With r2SCAN, we obtain for As_N (site 1 of 3) in ScHf5N5 [P-1] (1-in-15 replacement) a N(E) within ~0.4 eV of E_F of 0.309 states/eV per atom.

With PBEsol, we obtain for V_Cu^0 (6-fold site) in Sc3Cu4Sn2 [P31m] (27-atom supercell) a N(E) within ~0.4 eV of E_F of 0.633 states/eV per atom.

With LDA, we obtain for Ga3Bi2SbSe6Te3 [P31m] a N(E) within ~0.4 eV of E_F of 0.143 states/eV per atom.

Calculations on the (010) surface of Sc3NiCu2 [Cmmm] (13.4 Å film) with PBEsol yield a γ_surf of 1.42 J/m².